{"formula": "divanadium nitride (V2N)", "sg": "#162", "case": "Al atom occupying a vanadium lattice site", "xc": "optB86b-vdW on r²SCAN geometries", "remark": "not checked against measurements", "E_sol(Al), μ_Al = E_bulk(Al), μ_V = E_bulk(V) [eV]": 1.25}
{"formula": "gaseous Hhfac⁺", "case": "doublet, cation of: hexafluoroacetylacetone (enol)", "xc": "ωB97X-D3(BJ)", "zero-point vibrational energy [eV]": 2.078}
{"formula": "amorphous gallium zinc oxide with an atomic Ga:Zn ratio of 1:1", "case": "O atom (bonded to 2 Ga and 1 Zn; 3.02 Å from the defect) at interstitial H (charge +1; as a hydroxyl; nearest metals Ga at 2.4 Å, Ga at 2.6 Å, Zn at 2.6 Å, Zn at 2.6 Å and Zn at 2.6 Å)", "xc": "HSE06 on r²SCAN geometries", "remark": "such values missed their lab check; a learned potential made the glass; includes a lasting rearrangement of the glass", "C_Q (e²qQ/h) of ¹⁷O [MHz]": 6.23}
{"formula": "gaseous SrI⁺", "case": "singlet, cation of: strontium monoiodide", "xc": "ωB97X-D3(BJ)", "Sr–I separation [Å]": 2.753}
{"formula": "near-interface Si dangling-bond defect (two Ge neighbors, one O neighbor) in HfO2/SiO2/strained Si0.75Ge0.25(001) (lattice-matched in plane to Si)", "case": "0.4 Å into the Si0.75Ge0.25 from interface 4, the lower (001) face of Si0.75Ge0.25 against SiO2, total charge 0, reaction: Si-H + H2O → Si-OH + H2", "xc": "RPBE", "remark": "one path at one site in one model; not checked against measurements", "forward energy barrier [eV]": 2.28}
{"formula": "rutile TiO2 with 1 Ge for Ti in 8 formula units", "case": "(001) film at +2% biaxial strain, space group P1, the ideal rutile cell's axes a ≤ b, single domain at 0 K and fixed strain", "xc": "PBEsol", "remark": "the same calculation in r2SCAN+rVV10 missed its lab check; functionals disagree on whether it's polar; the cell is polar, so this may be a frozen ferroelectric's response; undoped rutile TiO2 comes out much too soft", "large-signal out-of-plane permittivity over ±1 MV/cm": 190, "induced polarization along the film normal at E = 1 MV/cm (stiffer bias polarity) [μC cm⁻²]": 16.28, "volumetric energy storage density (ESD) at 1 MV/cm across the film thickness in the stiffer bias polarity [J/cm³]": 7.43}
{"formula": "gas-phase abstraction Ru(C2H5)Cp(CO)2 + OH → Ru(C2H4)Cp(CO)2 + H2O", "xc": "ωB97X-D3(BJ)", "reacting C-H bond length in reactant 1 [Å]": 1.10, "C-H Mayer BO (reacting bond, reactant 1)": 0.97, "q_Hirshfeld(Ru) in the first reactant [e]": 0.33, "q(C) at the reaction center of reactant 1 (Hirshfeld) [e]": -0.14}
{"formula": "wurtzite-structured Al0.67Sc0.33N bulk crystal", "case": "ordered alloy with zigzag chains of the rarer cation, at +2% biaxial strain in its (0001) plane", "xc": "r²SCAN+rVV10", "remark": "not checked against measurements", "edge a of its 12-atom cell [Å]": 5.749, "edge b of its 12-atom cell [Å]": 5.770, "edge c of its 12-atom cell [Å]": 4.833}
{"formula": "amorphous Si3N4, surface groups: 4.3 NH2/nm² + 4.3 NH/nm²", "case": "reaction N-H* + Hf(NMe2)4 → N-Hf(NMe2)3* + HNMe2 (Hf(NMe2)4 = tetrakis(dimethylamido)hafnium) at a full inhibitor layer of butanoic acid (bound by nPrCOOH + NH2* → C4H7O2* + NH3; 4.3 per nm²), lateral cell area 1.16 nm², under 10 Pa of gas", "xc": "transition-state theory on ωB97M-V//r²SCAN+rVV10", "remark": "not checked against measurements; from a constrained structure, not a true saddle; its edge-sharing tetrahedra may be unusually reactive; one patch of a glass that a learned potential made; the final products' energy is unknown; the slab has a lower form; with estimated vibrations", "log10(r_net / s⁻¹) per site at 150 °C, competing reactions neglected": -53.3, "log10(r_net / s⁻¹) per site at 250 °C, competing reactions neglected": -44.4, "log10(r_net / s⁻¹) per site at 350 °C, competing reactions neglected": -38.3}
{"formula": "TiCl4 + AlH3 → AlH3Cl + TiCl3 reaction with all species adsorbed on Al-terminated Al3Ti(110)", "xc": "RPBE//rev-vdW-DF2", "remark": "this method puts whole depositions too far uphill", "ΔE_rxn (species adsorbed separately) [eV]": 0.14}
{"formula": "W5Si3", "sg": "I4/mcm", "case": "r2SCAN structure", "xc": "r²SCAN + SOC", "resistivity–mean free path product for transport along a, constant-λ approximation [×10⁻¹⁶ Ω m²]": 15.9, "ρ₀λ product along c (constant mean free path approximation) [×10⁻¹⁶ Ω m²]": 19.3, "ρ0λ from the directionally averaged conductivity in the constant-mean-free-path approximation [×10⁻¹⁶ Ω m²]": 16.9}
{"formula": "amorphous Al2O3 with 7.2 OH/nm²", "case": "reaction PhSH → SPh* + H* (by S-H scission; PhSH = benzenethiol), simulation cell cross-section 1.11 nm²", "xc": "optB88-vdW//r²SCAN+rVV10", "remark": "r2SCAN+rVV10 missed its lab check on barriers; one patch of a glass that a learned potential made; the slab has a lower form", "ETS − EIS, with the adsorbed state as initial state (IS) [eV]": 0.78, "transition-state energy referenced to the reactants at infinite separation [eV]": -0.41}